Calculated properties

Pd2Si in P-62m, free-standing 1.68 nm thick (10-10) film, 21 atomic layers, both faces Pd-terminated and cut 0.34 Å above the next Si layer, 300 K, current along [0001] by PBEsol on rescaled r²SCAN geometries (remark: not checked against measurements) => ballistic electrical conductance per unit width with a rigid -0.2 eV shift of the Fermi level 8.87 G₀/nm, ballistic electrical conductance per unit width with a rigid -0.1 eV shift of the Fermi level 7.36 G₀/nm, ballistic electrical conductance per unit width with a rigid +0.1 eV shift of the Fermi level 7.40 G₀/nm, ballistic electrical conductance per unit width with a rigid +0.2 eV shift of the Fermi level 7.84 G₀/nm
PdSi in Pnma, free-standing 0.69 nm thick (010) film, 4 atomic layers, 300 K, current along [100] by PBEsol + non-self-consistent spin-orbit coupling on rescaled r²SCAN geometries (remark: not checked against measurements) => ballistic conductance per unit width 5.13 G₀/nm, ballistic conductance per unit cross-sectional area 0.580 ×10¹⁵ S/m², bulk-normalized ballistic conductance per area 0.964, conductivity ratio σ/σ_bulk assuming equal, constant relaxation times 0.711
OsAl in Pm-3m, cubic, free-standing (100) nanofilm (thickness 0.75 nm), 5 atomic layers, Al-terminated on both sides, T = 300 K, transport along [011] by PBEsol on rescaled r²SCAN geometries (remark: not checked against measurements) => ballistic electrical conductance per unit width with a rigid -0.2 eV shift of the Fermi level 7.32 G₀/nm, ballistic electrical conductance per unit width with a rigid -0.1 eV shift of the Fermi level 6.04 G₀/nm, ballistic electrical conductance per unit width with a rigid +0.1 eV shift of the Fermi level 4.95 G₀/nm, ballistic electrical conductance per unit width with a rigid +0.2 eV shift of the Fermi level 4.33 G₀/nm
Mo in Im-3m, cubic, free-standing (111) nanofilm (thickness 0.46 nm), at 300 K, for charge transport in the [1-21] direction in a slab of 5 atomic planes by PBEsol + non-self-consistent spin-orbit coupling on rescaled r²SCAN geometries (remark: not checked against measurements; very sensitive to the Fermi level) => ballistic electrical conductance per unit width with a rigid +0.1 eV shift of the Fermi level 1.03 G₀/nm
Ni2Si in Pnma, orthorhombic, free-standing (010) nanofilm (thickness 0.37 nm), at 300 K, for charge transport in the [001] direction in a slab of 2 atomic planes by r2SCAN (remark: not checked against measurements) => ballistic conductance per unit width 5.09 G₀/nm, ballistic conductance per unit cross-sectional area 1.07 ×10¹⁵ S/m², bulk-normalized ballistic conductance per area 1.76, conductivity ratio σ/σ_bulk assuming equal, constant relaxation times 1.42
PtAl in P213, cubic, free-standing (100) nanofilm (thickness 0.73 nm), ordered adsorption of 4.2 H atoms per nm² on the upper surface of a film 6 atomic layers thick, both surfaces ending in Al/Pt and cut 0.92 Å above the next Al/Pt layer, current flow at 300 K along the in-plane <100> direction that conducts better by r2SCAN (remark: not checked against measurements) => ballistic electrical conductance per unit width with a rigid -0.2 eV shift of the Fermi level 5.08 G₀/nm, ballistic electrical conductance per unit width with a rigid -0.1 eV shift of the Fermi level 4.12 G₀/nm, ballistic electrical conductance per unit width with a rigid +0.1 eV shift of the Fermi level 3.59 G₀/nm, ballistic electrical conductance per unit width with a rigid +0.2 eV shift of the Fermi level 3.45 G₀/nm
NbAs in I41md, tetragonal, free-standing (112) nanofilm (thickness 0.68 nm), 6 atomic planes, asymmetric terminations, Nb-terminated upper surface with an ordered array of 3.2 H adatoms per nm², 300 K, current parallel to [1-10] by PBEsol on rescaled r²SCAN geometries (remark: not checked against measurements; functionals differ widely on its moments) => ballistic conductance per unit width 3.14 G₀/nm, ballistic conductance per unit cross-sectional area 0.361 ×10¹⁵ S/m², bulk-normalized ballistic conductance per area 5.87, conductivity ratio σ/σ_bulk assuming equal, constant relaxation times 1.99, relative contribution of the majority spin channel to the total ballistic conductance 59 %, ballistic conductance ratio G/G_clean (same crystallographic direction) 0.882
Ru2Al3 in I4/mmm, tetragonal, free-standing (110) nanofilm (thickness 0.44 nm), at 300 K, for charge transport in the [1-10] direction in a slab of 2 atomic planes by PBEsol + non-self-consistent spin-orbit coupling on rescaled r²SCAN geometries (remark: not checked against measurements; functionals differ widely on its moments) => ballistic electrical conductance per unit width with a rigid -0.2 eV shift of the Fermi level 5.62 G₀/nm, ballistic electrical conductance per unit width with a rigid -0.1 eV shift of the Fermi level 5.51 G₀/nm, ballistic electrical conductance per unit width with a rigid +0.1 eV shift of the Fermi level 4.28 G₀/nm, ballistic electrical conductance per unit width with a rigid +0.2 eV shift of the Fermi level 4.36 G₀/nm
Rh in Fm-3m, cubic, free-standing (100) nanofilm (thickness 1.14 nm), 6 atomic layers thick, top surface covered by an ordered chlorine overlayer at 6.9 atoms nm⁻², T = 300 K, current ∥ [011] by PBEsol on rescaled r²SCAN geometries (remark: not checked against measurements; functionals differ widely on its moments) => ballistic electrical conductance per unit width with a rigid -0.2 eV shift of the Fermi level 19.6 G₀/nm, ballistic electrical conductance per unit width with a rigid -0.1 eV shift of the Fermi level 18.5 G₀/nm, ballistic electrical conductance per unit width with a rigid +0.1 eV shift of the Fermi level 20.4 G₀/nm, ballistic electrical conductance per unit width with a rigid +0.2 eV shift of the Fermi level 19.6 G₀/nm
Pt2Al3 in P-3m1, trigonal, free-standing (01-12) nanofilm (thickness 0.85 nm), at 300 K, for charge transport in the [2-1-10] direction in a slab of 12 atomic planes by PBEsol on rescaled r²SCAN geometries (remark: not checked against measurements) => ballistic conductance per unit width 6.08 G₀/nm, ballistic conductance per unit cross-sectional area 0.558 ×10¹⁵ S/m², bulk-normalized ballistic conductance per area 1.15, conductivity ratio σ/σ_bulk assuming equal, constant relaxation times 0.752
Ta2N in P-3m1, trigonal, free-standing (10-10) nanofilm (thickness 0.71 nm), 8 atomic planes thick, tantalum outermost on each side, initially 0.89 Å from the tantalum plane beneath, conduction along [0001] at 300 K by r2SCAN (remark: not checked against measurements; magnetic here, unlike the bulk, perhaps spuriously; functionals differ widely on its moments) => ballistic electrical conductance per unit width with a rigid -0.2 eV shift of the Fermi level 6.36 G₀/nm, ballistic electrical conductance per unit width with a rigid -0.1 eV shift of the Fermi level 5.65 G₀/nm, ballistic electrical conductance per unit width with a rigid +0.1 eV shift of the Fermi level 6.80 G₀/nm, ballistic electrical conductance per unit width with a rigid +0.2 eV shift of the Fermi level 6.75 G₀/nm
Pd2Al3 in P-3m1, trigonal, free-standing (0001) nanofilm (thickness 0.52 nm), 5 atomic planes, Al termination top and bottom, bulk-truncated d_12(Al–Pd) = 1.02 Å, 300 K, I ∥ [11-20] by r2SCAN (remark: not checked against measurements) => ballistic electrical conductance per unit width with a rigid -0.2 eV shift of the Fermi level 5.56 G₀/nm, ballistic electrical conductance per unit width with a rigid -0.1 eV shift of the Fermi level 5.25 G₀/nm, ballistic electrical conductance per unit width with a rigid +0.1 eV shift of the Fermi level 4.00 G₀/nm, ballistic electrical conductance per unit width with a rigid +0.2 eV shift of the Fermi level 3.44 G₀/nm
NiSi in Pnma, orthorhombic, free-standing (100) nanofilm (thickness 1.28 nm), conduction along [010] at 300 K, slab of 20 atomic layers cleaved to leave Si 0.87 Å above the underlying Ni plane on each face, ordered array of 5.4 N adatoms per nm² on the upper face by r2SCAN (remark: not checked against measurements; partly reconstructed from the ideal cut; magnetic here, unlike the bulk, perhaps spuriously; functionals differ widely on its moments) => ballistic conductance per unit width 8.25 G₀/nm, ballistic conductance per unit cross-sectional area 0.500 ×10¹⁵ S/m², bulk-normalized ballistic conductance per area 0.882, conductivity ratio σ/σ_bulk assuming equal, constant relaxation times 0.489, relative contribution of the majority spin channel to the total ballistic conductance 52 %, ballistic conductance ratio G/G_clean (same crystallographic direction) 0.969
PtAl2 in Fm-3m, cubic, free-standing (110) nanofilm (thickness 1.88 nm), at 300 K, for charge transport in the [1-10] direction in a slab of 9 atomic planes by RPBE on rescaled r²SCAN geometries (remark: not checked against measurements) => ballistic electrical conductance per unit width with a rigid -0.2 eV shift of the Fermi level 16.3 G₀/nm, ballistic electrical conductance per unit width with a rigid -0.1 eV shift of the Fermi level 16.2 G₀/nm, ballistic electrical conductance per unit width with a rigid +0.1 eV shift of the Fermi level 15.6 G₀/nm, ballistic electrical conductance per unit width with a rigid +0.2 eV shift of the Fermi level 16.9 G₀/nm
CuAl2 in I4/mcm, tetragonal, free-standing (110) nanofilm (thickness 0.99 nm), 9-layer slab, Al-terminated on both sides, outermost Al–Al interlayer spacing 1.35 Å before relaxation, ordered Cl adlayer on the top surface at 4.9 atoms/nm², transport along [001] at 300 K by r2SCAN (remark: not checked against measurements) => ballistic electrical conductance per unit width with a rigid -0.2 eV shift of the Fermi level 7.25 G₀/nm, ballistic electrical conductance per unit width with a rigid -0.1 eV shift of the Fermi level 7.23 G₀/nm, ballistic electrical conductance per unit width with a rigid +0.1 eV shift of the Fermi level 6.09 G₀/nm, ballistic electrical conductance per unit width with a rigid +0.2 eV shift of the Fermi level 5.64 G₀/nm
Cu2Al3 in P-3m1, trigonal, free-standing (0001) nanofilm (thickness 0.5 nm), 5 atomic planes, Al termination top and bottom, bulk-truncated d_12(Al–Cu) = 0.95 Å, 300 K, I ∥ [1-100] by RPBE on rescaled r²SCAN geometries (remark: not checked against measurements) => ballistic conductance per unit width 6.80 G₀/nm, ballistic conductance per unit cross-sectional area 1.04 ×10¹⁵ S/m², bulk-normalized ballistic conductance per area 1.68, conductivity ratio σ/σ_bulk assuming equal, constant relaxation times 1.71
Ni in Fm-3m, cubic, free-standing (111) nanofilm (thickness 0.8 nm), at 300 K, for charge transport in the [1-21] direction in a slab of 4 atomic planes by RPBE on rescaled PBEsol geometries (remark: not checked against measurements) => ballistic electrical conductance per unit width with a rigid -0.2 eV shift of the Fermi level 15.8 G₀/nm, ballistic electrical conductance per unit width with a rigid -0.1 eV shift of the Fermi level 15.9 G₀/nm, ballistic electrical conductance per unit width with a rigid +0.1 eV shift of the Fermi level 15.6 G₀/nm, ballistic electrical conductance per unit width with a rigid +0.2 eV shift of the Fermi level 15.2 G₀/nm
WSi2 in I4/mmm, tetragonal, free-standing (110) nanofilm (thickness 2.95 nm), at 300 K, for charge transport in the [1-1-1] direction in a slab of 13 atomic planes by RPBE on rescaled r²SCAN geometries (remark: not checked against measurements) => ballistic electrical conductance per unit width with a rigid -0.2 eV shift of the Fermi level 12.1 G₀/nm, ballistic electrical conductance per unit width with a rigid -0.1 eV shift of the Fermi level 10.5 G₀/nm, ballistic electrical conductance per unit width with a rigid +0.1 eV shift of the Fermi level 9.84 G₀/nm, ballistic electrical conductance per unit width with a rigid +0.2 eV shift of the Fermi level 9.92 G₀/nm
Pt2Si in I4/mmm, tetragonal, free-standing (112) nanofilm (thickness 1.83 nm), at 300 K, for charge transport in the [1-10] direction in a slab of 9 atomic planes by RPBE on rescaled r²SCAN geometries (remark: not checked against measurements) => ballistic conductance per unit width 8.49 G₀/nm, ballistic conductance per unit cross-sectional area 0.354 ×10¹⁵ S/m², bulk-normalized ballistic conductance per area 0.665, conductivity ratio σ/σ_bulk assuming equal, constant relaxation times 0.407
OsSi in Pm-3m, cubic, free-standing (110) nanofilm (thickness 0.62 nm), at 300 K, for charge transport in the [001] direction in a slab of 3 atomic planes by r2SCAN (remark: not checked against measurements) => ballistic electrical conductance per unit width with a rigid -0.2 eV shift of the Fermi level 7.37 G₀/nm, ballistic electrical conductance per unit width with a rigid -0.1 eV shift of the Fermi level 8.28 G₀/nm, ballistic electrical conductance per unit width with a rigid +0.1 eV shift of the Fermi level 7.59 G₀/nm, ballistic electrical conductance per unit width with a rigid +0.2 eV shift of the Fermi level 7.78 G₀/nm
HfN in Fm-3m, free-standing 1.69 nm thick (111) film, 13 atomic layers, both faces Hf-terminated, 300 K, current along [10-1] by r2SCAN (remark: not checked against measurements; magnetic here, unlike the bulk, perhaps spuriously; functionals differ widely on its moments) => ballistic electrical conductance per unit width with a rigid -0.2 eV shift of the Fermi level 12.7 G₀/nm, ballistic electrical conductance per unit width with a rigid -0.1 eV shift of the Fermi level 12.3 G₀/nm, ballistic electrical conductance per unit width with a rigid +0.1 eV shift of the Fermi level 14.5 G₀/nm, ballistic electrical conductance per unit width with a rigid +0.2 eV shift of the Fermi level 15.1 G₀/nm
TaN in Fm-3m, cubic, free-standing (100) nanofilm (thickness 0.66 nm), at 300 K, for charge transport in the [011] direction in a slab of 3 atomic planes by r2SCAN (remark: not checked against measurements) => ballistic conductance per unit width 15.1 G₀/nm, ballistic conductance per unit cross-sectional area 1.77 ×10¹⁵ S/m², bulk-normalized ballistic conductance per area 1.08, conductivity ratio σ/σ_bulk assuming equal, constant relaxation times 0.775
W2N in I41/amd, tetragonal, free-standing (101) nanofilm (thickness 0.75 nm), 12-atomic-layer slab, W-terminated on both sides, each cut 0.94 Å above the next N/W layer, transport along [1-1-1] at 300 K by r2SCAN (remark: not checked against measurements; magnetic here, unlike the bulk, perhaps spuriously; functionals differ widely on its moments; another spin state competes) => ballistic conductance per unit width 4.28 G₀/nm, ballistic conductance per unit cross-sectional area 0.440 ×10¹⁵ S/m², bulk-normalized ballistic conductance per area 0.539, conductivity ratio σ/σ_bulk assuming equal, constant relaxation times 0.331, relative contribution of the majority spin channel to the total ballistic conductance 49 %
Nb in Im-3m, cubic, free-standing (110) nanofilm (thickness 3.99 nm), at 300 K, for charge transport in the [1-1-1] direction in a slab of 17 atomic planes by r2SCAN (remark: not checked against measurements; a lower magnetic state may have been missed) => ballistic conductance per unit width 77.5 G₀/nm, ballistic conductance per unit cross-sectional area 1.50 ×10¹⁵ S/m², bulk-normalized ballistic conductance per area 0.813, conductivity ratio σ/σ_bulk assuming equal, constant relaxation times 0.693
NbP in I41md, tetragonal, free-standing (112) nanofilm (thickness 1.09 nm), 10 atomic planes, asymmetric terminations, Nb-terminated upper surface with an ordered array of 3.4 H adatoms per nm², 300 K, current parallel to [11-1] by PBEsol on rescaled r²SCAN geometries (remark: not checked against measurements; functionals differ widely on its moments) => ballistic electrical conductance per unit width with a rigid -0.2 eV shift of the Fermi level 1.95 G₀/nm, ballistic electrical conductance per unit width with a rigid -0.1 eV shift of the Fermi level 1.88 G₀/nm, ballistic electrical conductance per unit width with a rigid +0.1 eV shift of the Fermi level 3.10 G₀/nm, ballistic electrical conductance per unit width with a rigid +0.2 eV shift of the Fermi level 2.78 G₀/nm
CoSi in P213, free-standing 1.75 nm thick (100) film, 32 atomic layers, both faces Co/Si-terminated and cut 0.87 Å above the next Co/Si layer, with 5.2 F atoms/nm² adsorbed in an ordered layer on the top face, 300 K, current along the less conductive in-plane <100> axis by r2SCAN (remark: not checked against measurements; magnetic here, unlike the bulk, perhaps spuriously; functionals differ widely on its moments) => ballistic electrical conductance per unit width with a rigid -0.2 eV shift of the Fermi level 4.14 G₀/nm, ballistic electrical conductance per unit width with a rigid -0.1 eV shift of the Fermi level 3.11 G₀/nm, ballistic electrical conductance per unit width with a rigid +0.1 eV shift of the Fermi level 3.37 G₀/nm, ballistic electrical conductance per unit width with a rigid +0.2 eV shift of the Fermi level 3.53 G₀/nm
RhSi in Pnma, orthorhombic, free-standing (001) nanofilm (thickness 1.91 nm), 24 atomic planes, Si termination top and bottom, bulk-truncated d_12(Si–Rh) = 0.93 Å, 300 K, I ∥ [010] by PBEsol on rescaled r²SCAN geometries (remark: not checked against measurements) => ballistic conductance per unit width 9.89 G₀/nm, ballistic conductance per unit cross-sectional area 0.402 ×10¹⁵ S/m², bulk-normalized ballistic conductance per area 1.05, conductivity ratio σ/σ_bulk assuming equal, constant relaxation times 0.959
Co in P63/mmc, free-standing 1.19 nm thick (0001) film, 6 atomic layers, with 9.6 Cl atoms/nm² adsorbed in an ordered layer on the top face, 300 K, current along [11-20] by r²SCAN on rescaled PBEsol geometries (remark: not checked against measurements; the adsorbed atoms are so close that they probably repel and overlap) => ballistic electrical conductance per unit width with a rigid -0.2 eV shift of the Fermi level 12.9 G₀/nm, ballistic electrical conductance per unit width with a rigid -0.1 eV shift of the Fermi level 12.8 G₀/nm, ballistic electrical conductance per unit width with a rigid +0.1 eV shift of the Fermi level 14.3 G₀/nm, ballistic electrical conductance per unit width with a rigid +0.2 eV shift of the Fermi level 14.4 G₀/nm
NiAl in Pm-3m, cubic, free-standing (110) nanofilm (thickness 5.06 nm), at 300 K, for charge transport in the [1-10] direction in a slab of 25 atomic planes by RPBE on rescaled r²SCAN geometries (remark: not checked against measurements) => ballistic electrical conductance per unit width with a rigid -0.2 eV shift of the Fermi level 55.9 G₀/nm, ballistic electrical conductance per unit width with a rigid -0.1 eV shift of the Fermi level 56.9 G₀/nm, ballistic electrical conductance per unit width with a rigid +0.1 eV shift of the Fermi level 58.0 G₀/nm, ballistic electrical conductance per unit width with a rigid +0.2 eV shift of the Fermi level 58.1 G₀/nm
Al3Hf in I4/mmm, tetragonal, free-standing (001) nanofilm (thickness 2.88 nm), D022-ordered, 13-monolayer slab, Al termination at both surfaces, T = 300 K, current parallel to [110] by RPBE on rescaled r²SCAN geometries (remark: not checked against measurements) => ballistic electrical conductance per unit width with a rigid -0.2 eV shift of the Fermi level 14.5 G₀/nm, ballistic electrical conductance per unit width with a rigid -0.1 eV shift of the Fermi level 14.9 G₀/nm, ballistic electrical conductance per unit width with a rigid +0.1 eV shift of the Fermi level 14.4 G₀/nm, ballistic electrical conductance per unit width with a rigid +0.2 eV shift of the Fermi level 14.6 G₀/nm
TaC in Fm-3m, cubic, free-standing (100) nanofilm (thickness 0.22 nm), 1 monolayer, 300 K, transport along [001] by PBEsol on rescaled r²SCAN geometries (remark: not checked against measurements) => ballistic electrical conductance per unit width with a rigid -0.2 eV shift of the Fermi level 2.13 G₀/nm, ballistic electrical conductance per unit width with a rigid -0.1 eV shift of the Fermi level 2.23 G₀/nm, ballistic electrical conductance per unit width with a rigid +0.1 eV shift of the Fermi level 2.73 G₀/nm, ballistic electrical conductance per unit width with a rigid +0.2 eV shift of the Fermi level 3.02 G₀/nm
HfSi2 in Cmcm, orthorhombic, free-standing (010) nanofilm (thickness 3.89 nm), 26 atomic planes, Si termination top and bottom, bulk-truncated d_12(Si–Hf) = 2.10 Å, 300 K, I ∥ [100] by RPBE on rescaled r²SCAN geometries (remark: not checked against measurements) => ballistic electrical conductance per unit width with a rigid -0.2 eV shift of the Fermi level 17.6 G₀/nm, ballistic electrical conductance per unit width with a rigid -0.1 eV shift of the Fermi level 17.8 G₀/nm, ballistic electrical conductance per unit width with a rigid +0.1 eV shift of the Fermi level 19.3 G₀/nm, ballistic electrical conductance per unit width with a rigid +0.2 eV shift of the Fermi level 21.8 G₀/nm